DD-PBE0 on HSE06 geometries run on m-O2Zr, complex of Mg on the Zr site and an O vacancy, charge +1, spin 1/2, on the O site with 3 Zr at a mean 2.09 Å, about C1 symmetry, nucleus: O with 3 Zr at 2.05 to 2.20 Å, 2.6 Å from the atom with the most spin (remark: this charge is never the stable one) finished: isotropic part of the ¹⁷O hyperfine tensor = -15.4 MHz, electron–nuclear dipolar coupling constant T for ¹⁷O (A∥ = A_iso + 2T) = -12.9 MHz, spin-up minus spin-down electron count in the atom's Voronoi cell = 0.075 electrons
r2SCAN on HSE06 geometries run on rock-salt MgO, complex of N on the O site and an O vacancy, charge 0, spin 1/2, about C2v symmetry, nucleus: O with 6 Mg at 2.09 to 2.13 Å, 2.09 Å from the atom with the most spin, mean of 4 alike (remark: in a test radical the isotropic part was over 25% off the all-electron value) finished: isotropic part of the ¹⁷O hyperfine tensor = -17.1 MHz, electron–nuclear dipolar coupling constant T for ¹⁷O (A∥ = A_iso + 2T) = -3.36 MHz
PBEsol on HSE06 geometries run on monoclinic HfO2, complex of La on the Hf site and Nb on the Hf site, charge +2, spin 1, about C1 symmetry, nucleus: O with 3 Hf at 2.13 to 2.16 Å, 1 O at 2.36 Å and 1 La at 2.37 Å, 2.36 Å from the atom with the most spin finished: isotropic part of the ¹⁷O hyperfine tensor = -2.04 MHz, electron–nuclear dipolar coupling constant T for ¹⁷O (A∥ = A_iso + 2T) = -5.65 MHz, spin-up minus spin-down electron count in the atom's Voronoi cell = 0.070 electrons
DD-PBE0 on HSE06 geometries run on tetragonal GeO2, Cr on the Ge site, charge +1, spin 1/2, about D2h symmetry, nucleus: O with 3 Ge at 1.88 to 1.90 Å, 3.44 Å from the atom with the most spin, mean of 4 alike finished: isotropic part of the ¹⁷O hyperfine tensor = -2.47 MHz, electron–nuclear dipolar coupling constant T for ¹⁷O (A∥ = A_iso + 2T) = -0.71 MHz, oxygen-17 quadrupole coupling constant (QCC) = 8.06 MHz, spin-up minus spin-down electron count in the atom's Voronoi cell = 0.001 electrons
PBEsol on HSE06 geometries run on alpha-Al2O3 (R-3c), complex of Mg on the Al site and Mg on the Al site, charge 0, spin 1, about Ci symmetry, nucleus: O with 4 Al at 1.87 to 2.04 Å, 2.51 Å from the atom with the most spin, mean of 2 alike finished: isotropic part of the ¹⁷O hyperfine tensor = -4.80 MHz, electron–nuclear dipolar coupling constant T for ¹⁷O (A∥ = A_iso + 2T) = -12.0 MHz, spin-up minus spin-down electron count in the atom's Voronoi cell = 0.149 electrons
DFT-HSE06 run on cubic Y2O3 (Ia-3), Ca on Y's site next to Ge on Y's site, charge +1, spin 1/2, on the Y site with 6 O at a mean 2.28 Å and the Y site with 6 O at a mean 2.28 Å, about C1 symmetry, nucleus: O with 4 Y at 2.20 to 2.36 Å, 2.75 Å from the atom with the most spin finished: isotropic part of the ¹⁷O hyperfine tensor = -13.3 MHz, electron–nuclear dipolar coupling constant T for ¹⁷O (A∥ = A_iso + 2T) = -10.7 MHz, oxygen-17 quadrupole coupling constant (QCC) = 0.93 MHz, asymmetry parameter η = 0.62, spin-up minus spin-down electron count in the atom's Voronoi cell = 0.060 electrons, PAW-sphere s spin population of the atom = 0.002 electrons
DFT-HSE06 run on HfO4Zr (Pc), complex of La on the Hf site and an O vacancy, polar orthorhombic phase, Hf and Zr in alternate (001) planes, charge -2, spin 1/2, on the O site with 2 Hf and 1 Zr at a mean 2.11 Å, about C1 symmetry, nucleus: O with 2 Zr at 2.04 to 2.12 Å and 1 Hf at 2.07 Å, 6.22 Å from the atom with the most spin finished: isotropic part of the ¹⁷O hyperfine tensor = -6.82 MHz, electron–nuclear dipolar coupling constant T for ¹⁷O (A∥ = A_iso + 2T) = -2.86 MHz, oxygen-17 quadrupole coupling constant (QCC) = 1.27 MHz, asymmetry parameter η = 0.79, spin-up minus spin-down electron count in the atom's Voronoi cell = 0.037 electrons, PAW-sphere s spin population of the atom = 0.001 electrons
DFT-HSE06 run on wurtzite OZn (P6_3mc), complex of Ag on the Zn site and In on the Zn site, charge +1, spin 1/2, about C1 symmetry, nucleus: O with 3 Zn at 1.93 to 1.99 Å and 1 Ag at 2.07 Å, 2.07 Å from the atom with the most spin finished: isotropic part of the ¹⁷O hyperfine tensor = -22.3 MHz, electron–nuclear dipolar coupling constant T for ¹⁷O (A∥ = A_iso + 2T) = -24.6 MHz, oxygen-17 quadrupole coupling constant (QCC) = -1.93 MHz, asymmetry parameter η = 0.51, spin-up minus spin-down electron count in the atom's Voronoi cell = 0.145 electrons, PAW-sphere s spin population of the atom = 0.004 electrons
r2SCAN on HSE06 geometries run on ZrSiO4 (I41/amd), vacancy of O next to a vacancy of O, charge -1, spin 1/2, about C2 symmetry, nucleus: O with 1 Si at 1.62 Å and 2 Zr at 2.13 to 2.26 Å, 3.96 Å from the atom with the most spin, mean of 2 alike (remark: this charge is never the stable one; in a test radical the isotropic part was over 25% off the all-electron value) finished: isotropic part of the ¹⁷O hyperfine tensor = -8.63 MHz, electron–nuclear dipolar coupling constant T for ¹⁷O (A∥ = A_iso + 2T) = -1.35 MHz
r2SCAN on HSE06 geometries run on HfO4Si (I4_1/amd), complex of N on the O site and P on the Si site, charge -1, spin 1/2, about C1 symmetry, nucleus: O with 1 Si at 1.61 Å and 2 Hf at 2.17 to 2.18 Å, 2.17 Å from the atom with the most spin (remark: this charge is never the stable one; in a test radical the isotropic part was over 25% off the all-electron value) finished: isotropic part of the ¹⁷O hyperfine tensor = 2.89 MHz, electron–nuclear dipolar coupling constant T for ¹⁷O (A∥ = A_iso + 2T) = -0.90 MHz
DD-PBE0 on HSE06 geometries run on tetragonal O3SrTi, Ir on the Ti site, charge +1, spin 1, about C1 symmetry, nucleus: O with 1 Ti at 1.94 Å, 1 Ir at 1.98 Å and 2 Sr at 2.72 to 2.74 Å, 1.98 Å from the atom with the most spin (remark: some of the distortion may be the host's own) finished: isotropic part of the ¹⁷O hyperfine tensor = -0.62 MHz, electron–nuclear dipolar coupling constant T for ¹⁷O (A∥ = A_iso + 2T) = -3.77 MHz, oxygen-17 quadrupole coupling constant (QCC) = -5.36 MHz, spin-up minus spin-down electron count in the atom's Voronoi cell = 0.045 electrons
DD-PBE0 on HSE06 geometries run on hexagonal La2O3 (P-3m1), Al on La's site next to Ge on La's site, charge 0, spin 1/2, about C1 symmetry, nucleus: O with 5 La at 2.43 to 2.80 Å, 3.11 Å from the atom with the most spin, mean of 2 alike (remark: this charge is never the stable one) finished: isotropic part of the ¹⁷O hyperfine tensor = -12.0 MHz, electron–nuclear dipolar coupling constant T for ¹⁷O (A∥ = A_iso + 2T) = -4.87 MHz, oxygen-17 quadrupole coupling constant (QCC) = 1.09 MHz, spin-up minus spin-down electron count in the atom's Voronoi cell = 0.036 electrons